First-principles data

## ZnHg2MgS4 in R3m, (11-20) slab, 10.1 Å thin film
AM05 results
E_vac − E_CBM: 4.09 eV

## Li3CuCl4 in R3m, (11-20) surface, 5.7 Å film
DFT-PBEsol results
E_vac − E_CBM: 2.43 eV

## GaBNP, sheet
WC results
E_vac − E_CBM: 4.06 eV

## β-TaNO, (100) slab, 14.7 Å thin film
HSEsol results
E_vac − E_CBM: 4.99 eV

## SnS2 in R-3m, sheet, 1 layer
r2SCAN+rVV10 results
E_vac − E_CBM: 5.15 eV
observed: SnS2 (P-3m1): electron affinity = 4.16 eV (single crystal, 300 K, slight surface contamination, possible band bending, XPS and IPES)

## Cd2HgS3 in Cmc21, (010) surface, 10.8 Å film
N12-SX results
E_vac − E_CBM: 4.12 eV

## Ti2Te3 in C2/m, (100) slab, 6.0 Å thin film
DFT-HSE06 results
E_vac − E_CBM: 4.26 eV

## PtSSe in Pm, 2D form, 2 ML
TM results
E_vac − E_CBM: 4.61 eV

## CsHO in Pnma, (100) slab, 4.4 Å thin film
DFT-r2SCAN results
E_vac − E_CBM: 0.45 eV

## HfZr2S3Te3 in P1, sheet, 3 layers
HSE06+D3(BJ) results
remark: doubtful
E_vac − E_CBM: 4.96 eV

## Cu2Ag2TeO6 in C2/m, (010) slab, 4.4 Å thin film
HSEsol results
remark: not the ground state; doubtful: this k-mesh is coarse for a metal
E_vac − E_CBM: 4.98 eV

## GaZn2AgS4 in I-42m, (100) slab, 8.2 Å thin film
DFT-HSE06 results
E_vac − E_CBM: 4.31 eV